DFT results

## C22H16N6O10Zn (space group #2)
HSE06 results
calculated VBM–CBM gap: 3.22 eV

## SrAu6Al (space group P4/mmm)
r²SCAN results
average interband ε₂ between 800 and 2500 nm: 45

## MgMnRhCu (space group I-4m2)
r²SCAN results
closest Mg–Cu contact distance: 2.65 angstrom
closest Mg–Rh contact distance: 2.65 angstrom
closest Mn–Rh contact distance: 2.65 angstrom

## Ca3ZnSc3S8 (space group #166)
r²SCAN results
width of the hyperbolic region: 0.00 eV
average interband ε₂ between 800 and 2500 nm: 0.40

## AgTiO3 (space group #2)
HSE06 results
calculated VBM–CBM gap: 1.24 eV

## Ta2Ni2Rh (space group #127)
r²SCAN results
5d-projected local density of states at the Fermi level per eV per tantalum atom: 0.36
3d-projected local density of states at the Fermi level per eV per nickel atom: 0.21
4d-projected local density of states at the Fermi level per eV per rhodium atom: 0.20

## C6H6Br2 (space group #154)
r2SCAN+rVV10 results
electron density-of-states effective mass: 10 mₑ
effective conduction band density of states (300 K): 8.5e+20 cm^-3
spacing of the two lowest CBs: 0.00 eV
effective mass (holes): 7.4 mₑ
m*_DOS,h: 11 mₑ
effective valence band density of states (300 K): 8.6e+20 cm^-3

## TiIrGe (space group #190), Ir-193 Moessbauer spectrometry
r²SCAN results
mean IS (vs. metallic Ir): 0.83 mm/s

## VCr4Ga (space group #12)
r²SCAN results
total magnetic moment per atom: 0.00 Bohr magnetons per atom

## Ta3S4 (space group P63/m)
r²SCAN results
mean Bader effective charge QB of Ta: 1.48 e
mean Bader effective charge QB of S: -1.11 e

## Nb5Mo4Pt (space group #123)
r²SCAN results
R(450 nm): 57 %
R(550 nm): 60 %
R(633 nm): 65 %
R(650 nm): 66 %

## Cs4Sr3F10 (space group #139)
r²SCAN results
cell volume per atom: 22.6 Å³ per atom